According to DFT (r2SCAN), a palladium-for-aluminum substitution (Pd(Al)) in aluminium nitride (charge state -3) has a Bader charge of one N atom 3.3 Å from the defect center of -2.41 e. At the r2SCAN+rVV10 on r2SCAN geometries level, an extra Pd atom in amorphous Si3N4 (charge 0, mean over cells' lowest sites) (remark: not checked against measurements; a learned potential made the glass; the guest binds to a flaw of the glass in some cells; the glass settled further in some cells) shows a solution energy with bulk palladium as the reference state of 1.01 eV and a solution energy with a gas-phase Pd atom as reference of -3.43 eV. At the r2SCAN + transition-state theory with r2SCAN vibrations level, Al₆Re (Cmcm) (0.2 at.% Al-rich) (remark: this method missed its lab check on diffusion in compounds; a lower path may exist) shows an Arrhenius activation energy of the c-axis mass-transport diffusion coefficient of Al (not the tracer coefficient) at 300 °C of 1.62 eV, a base-10 logarithm of the net-transport diffusion coefficient of aluminum along [001], as distinct from its tracer value, in cm²/s at 100 °C of -23.9, a base-10 logarithm of the net-transport diffusion coefficient of aluminum along [001], as distinct from its tracer value, in cm²/s at 300 °C of -16.3, a base-10 logarithm of the net-transport diffusion coefficient of aluminum along [001], as distinct from its tracer value, in cm²/s at 400 °C of -14.1, a pre-exponential factor of the net-transport (non-tracer) diffusion coefficient of Al along the c axis of 0.01 cm²/s and a ΔV* for Al diffusion ∥ c (net transport, not tracer) of -0.30 atomic volumes. According to r2SCAN ΔSCF on r2SCAN+rVV10 geometries, a Cl atom (in Cl3Zr; bonded to Zr, and to Hf of the surface) of the adsorbed product of the step O-H* + ZrCl4 → O-ZrCl3* + HCl on amorphous HfO₂ bearing 6.7 OH groups per square nanometer (coverage = 0.84/nm2) (remark: not checked against measurements; one small patch, and a learned potential made the glass; the product may have lower forms) has a Cl 2p3/2 XPS chemical shift referenced to the Cl atom bonded to Zr in the free ZrCl₄ molecule of -2.84 eV, a Cl 2p3/2 CLS in the initial-state approximation, relative to Cl bonded to Zr in isolated ZrCl₄ molecules of -1.77 eV and a final-state contribution to the Cl 2p3/2 core-level shift relative to Cl bonded to Zr in gas-phase ZrCl₄ of -1.07 eV. According to r2SCAN on r2SCAN+rVV10 geometries, a Hf atom (bonded to 4 Cl, and to 2 N of the surface) of intact adsorbed HfCl4 on a-Si₂N₂O whose surface holds 1.7 NH₂, 3.4 OH and 3.4 NH per nm² (coverage = 0.85/nm2) (remark: one small patch, and a learned potential made the glass; the surface is metastable, as it has a lower form) has an initial-state Bader charge of Hf (no core hole) of 2.43 e, a Bader charge on core-ionised Hf, counting the hole's positive charge of 2.43 e and a Bader electron gain ΔN of the adsorbate in response to core ionization (overestimates the transferred charge) of 0.22. According to DFT (r2SCAN), an O atom (bonded to 1 In and 2 Ga; 3.66 Å from the defect) at an O vacancy holding two H (charge +2; as one H on metal and a hydroxyl; the missing O was bonded to 1 In and 2 Ga; nearest metals Ga at 1.8 Å, Ga at 1.9 Å, In at 2.3 Å, Ga at 3.1 Å and Ga at 3.3 Å) in amorphous In-Ga mixed oxide with a molar In-to-Ga ratio of 1:5 (remark: such values missed their lab check; a learned potential made the glass) has a C_Q(¹⁷O) of 5.60 MHz and a quadrupolar asymmetry of 0.30. At the transition-state theory on rev-vdW-DF2//r2SCAN+rVV10 level, the reaction O-H* + GeH4 → O-GeH3* + H2 (first ligand exchange) on (101) surface of α-cristobalite SiO₂ with 4.9 Q³ silanols per nm² (1.63 nm² supercell) (remark: r2SCAN+rVV10 missed its lab check on barriers) shows a log10(r/s⁻¹) per free site from the gas at 1 Torr and 100 °C of -19.9, a log10(r/s⁻¹) per free site from the gas at 1 Torr and 200 °C of -15.1, a log10(r/s⁻¹) per free site from the gas at 1 Torr and 300 °C of -11.9, a log10(r/s⁻¹) per free site from the gas at 1 Torr and 400 °C of -9.7, a log_10 k(100 °C) for barrier crossing by the adsorbed reactant (k in s⁻¹) of -12.7 and a log_10 k(200 °C) for barrier crossing by the adsorbed reactant (k in s⁻¹) of -7.5. According to PBE0-D3(BJ)//ωB97X-D3(BJ), the gas-phase insertion RhH(CO)4 + SiCl2 → Rh(SiHCl2)(CO)4 (remark: the same calculation in ωB97M-V missed its lab check on transition metals' reaction enthalpies) has a ΔH_r(T = 298 K) of -203.1 kJ mol⁻¹.